According to r²SCAN+rVV10, TlC₆OF₅ (space group P-1, no. 2) has a B0 of 18 GPa. According to r2SCAN, YPdAu (space group I4mm, no. 107) has an Y 4d projected DOS at the Fermi level (states/eV per Y atom) of 0.77, a Pd 4d projected DOS at the Fermi level (states/eV per Pd atom) of 0.11 and an Au 5d projected DOS at the Fermi level (states/eV per Au atom) of 0.032. According to r2SCAN, MgPd6Sn (space group P4/mmm) has a shear modulus μ of 42.3 GPa, an E-modulus of 116 GPa, a Poisson's ratio (μ) of 0.38, a density of 10.4 g cm⁻³, a modulus of hydrostatic compression of 155 GPa and a universal anisotropy index A^U of 2.7. At the r²SCAN+rVV10 level, C₁₆H₈F₃I₃N₂ (space group Pc, no. 7) shows a carbon 2p occupation number per atom of 2.7, a band center ε_2p − E_VBM of occupied C states of -5.31 eV, a hydrogen 1s occupation number per atom of 0.7, a band center ε_1s − E_VBM of occupied H states of -6.20 eV, a nitrogen 2p occupation number per atom of 3.6 and a band center ε_2p − E_VBM of occupied N states of -4.01 eV. According to HSE06, NaMg₂NpO₆ (space group R3, no. 146) has a calculated bandgap of 3.12 eV. At the r²SCAN+rVV10 level, Rb₄OSe (space group Fddd, no. 70) shows an O quadrupolar coupling constant CQ (absolute value) of 2.23 MHz, a highest-frequency O NQR line of 0.645 MHz, an EFG Vzz (Se) of -0.94 ×10²¹ V/m² and an asymmetry parameter of the electric field gradient at Se of 0.08. At the r²SCAN+U level, neptunium trioxide (NpO₃) (space group I4/mcm, no. 140) shows a formation energy of -2.85 eV/atom. According to HSE06, Zn₄O₃S (space group I-42m, no. 121) has a calculated Eg (direct) of 2.35 eV and a calculated Eg^SOC of 2.34 eV. At the HSE06 level, K₂CaCdSb₂ (space group P-4m2, no. 115) shows a calculated bandgap of 1.37 eV. At the r2SCAN level, BaSr5Pt3 (space group P2/m) shows a mean Bader basin volume V_Bader of Ba of 36.2 Å3, a mean Bader basin volume V_Bader of Sr of 29.0 Å3 and a mean Bader basin volume V_Bader of Pt of 55.5 Å3. At the r²SCAN+U level, Al2PuAmO6 (space group I-42m) shows a calculated bandgap of 0.00 eV. At the r2SCAN level, Li₂HfN₂ (space group P-3m1, no. 164) shows an atomic volume of 9.9 Å³ per atom. According to r²SCAN+rVV10 shifted to the HSE06 gap, FrRb₂Ag₃P₂ (space group R-3m, no. 166) has an ordinary index no at 589 nm (E ⊥ c) of 3.36 and a refractive index along the c axis at 589 nm of 2.99. At the r2SCAN level, GdAg2In (space group Fm-3m) shows an indium 5s occupation number per atom of 1.2, an occupied In 5s band center relative to the Fermi level of -5.86 eV, an indium 5p occupation number per atom of 2.6 and an occupied In 5p band center relative to the Fermi level of -2.33 eV. According to r2SCAN, IrPtSn₂ (space group P-3m1, no. 164) has an interband imaginary permittivity ε″ at 3 eV of 9.0 and an interband imaginary permittivity ε″ at 5 eV of 11. According to r²SCAN+rVV10 shifted to the HSE06 gap, C16H28Cl2F6P2Pd (space group P-1) has a long-wavelength index of refraction of 1.68, an ε_inf of 2.82, an index of refraction at 589 nm of 1.71, a Δn(λ → ∞) of 0.083, a 589 nm birefringence of 0.101 and a νd of 31.